Calculated properties

Crystal	Space group	Case	Method	Remark	Calculated electronic band gap [eV]
Nb5CrMn4	P4/mmm	-	r2SCAN meta-GGA	-	0.00
SnPt2STe5	Cm	-	HSE03	-	0.00
ordered In0.5Ga0.5Se	P3m1	ultrathin sheet, 2 ML	PBEsol+D3	-	1.02
ordered InP0.8As0.2	R-3m	(11-20) surface, 3.9-Å-thick slab	HISS	doubtful	0.49
Fe3AlGe	R-3m	(10-11) surface, 8.4-Å-thick slab	HISS	-	0.00
Ca2LaIr	Pnma	(1 0 0) surface, 11.3-Å-thick slab	HSE12s	-	0.00
BaScAu	P4/nmm	(1 0 0) surface, 14.5-Å-thick slab	HSE12s+SOC	-	0.00
CaBi2F8	I4/mmm	(101) surface, 10.0 Å film	DFT (PBEsol)	-	4.10
Ti2Cr2C3	C2/m	(1 1 0) surface, 11.3-Å-thick slab	HSE12s	-	0.00
Y2AuCuSi2	P-6m2	(11-20) surface, 6.3-Å-thick slab	SOGGA	-	0.00
SrGeN2	I-42d	(1 1 0) surface, 4.0-Å-thick slab	vdW-DF-cx	-	1.61
NbAsO5 (niobyl arsenate)	P4/n	(1 0 0) surface, 9.9-Å-thick slab	HSE12+SOC	-	4.38